DFT results

According to r2SCAN+D3(BJ), HfTiBr3Cl3 [P31m, No. 157] ((1,1) superlattice) has an average DOS within approximately ±0.4 eV of the Fermi level of 0.410 states/eV per atom. According to optPBE-vdW, Ni6MnBi [Fm-3m] (1 + 1 superlattice) has an average DOS within approximately ±0.4 eV of the Fermi level of 0.909 states/eV per atom, a spin polarisation of the electronic states near the Fermi level of 5.33 % and a largest local spin magnetic moment μ_spin of 3.410 μ_B.